First-principles data

Task: estimate the DFT (r2SCAN) result for PbHf2 (Cmcm, #63) (on the lattice of Ti2Pb).
Answer: mean distance to the closest neighbouring atom 2.902 angstrom and average distance from the Hf site to its first coordination shell 3.050 angstrom

Task: estimate the revTPSS result for Mg2LiNTe (P4/mmm, #123).
Answer: formation energy -0.84 eV/atom